First-principles data

Formula & Symmetry & Case & Method & Remark & Result \\
\hline
NdS$_{2}$ (neodymium disulfide) & P2$_{1}$/c, monoclinic & start: r²SCAN & G₀W₀@r²SCAN & 4f levels left out & least direct gap by G0W0 from r2SCAN 2.10 eV; excess of the least direct gap over the band gap by G0W0 from r2SCAN 0.71 eV \\
RbLaSe4 & P4/nbm & - & r²SCAN & - & lattice thermal conductivity in its best direction at 300 K by the Boltzmann equation in r2SCAN 1.67 W/(m K) \\
Ba$_{3}$MgRe$_{2}$O$_{9}$ & P-3m1, trigonal & gap: own, wavelength: 193, period: 100, width: 30, height: 150 & r²SCAN with the gap of VASP's r²SCAN, with independent particles & - & film's refractive index n at 193 nm 2.33; film's extinction coefficient k at 193 nm 0.26 \\
(10-11) Ni$_{4}$Nb$_{2}$O$_{9}$ surface & P-3c1, trigonal & - & r²SCAN+U & - & surface energy 1.24 J/m2 \\